DFT results

Compound	Space group	Method	Result
ScBN2	Pmmn	LDA	density of states within about 0.2 eV of the Fermi level 0.167 states/eV per atom
SnGe2Si3N8	Pm	GGA-PBEsol	lattice constant a 7.930 Å; lattice constant b 3.044 Å; lattice constant c 7.990 Å; density 4.545 g/cm³; mean distance to the nearest neighbour 1.776 Å; β of the conventional cell 119.3 °
stannic oxide (SnO2)	C222_1	GGA-PBE	lowest optical phonon at the zone centre (negative if imaginary) -65.42 cm⁻¹
Cd7Al	P4/mmm	r²SCAN	density of states within about 0.2 eV of the Fermi level 0.330 states/eV per atom
L12 Pt3Ga	Pm-3m	SevenNet-0 (machine-learned potential)	lowest optical phonon at the zone centre (negative if imaginary) 52.01 cm⁻¹
Ce2YScO6	P3m1	LAK	magnetic moment 0.2 μB per atom
WGeNi	I4mm	GGA-PBE	volume 14 Å³ per atom
Na2CrNiO4	Imma	r²SCAN	largest spin moment on one atom 2.440 μB